Calculated properties

| crystal | space group | system | functional | result |
|---|---|---|---|---|
| Sn5SSe5Te4 | P3m1 | on the lattice of Pt5SSe5Te4 | PBE+D3(BJ) | average nearest-neighbor distance 2.696 Å; average distance from the Sn site to its 6 nearest neighbors 2.718 Å |
| BiTiO3 | Pm-3m | - | LAK | calculated VBM–CBM gap 0.0 eV |